{"compound": "chlorine incorporated in place of oxygen in an amorphous InGaZnO4 network quenched at 3 kelvin per picosecond", "system": "at an O site originally bonded to Ga at 1.85 Å, Zn at 1.96 Å, In at 2.16 Å, In at 2.38 Å", "method": "DFT (r2SCAN)", "remark": "a learned potential made the glass; not checked against measurements; one site in one model", "(+/-) level's depth below the conduction band minimum [eV]": -0.91}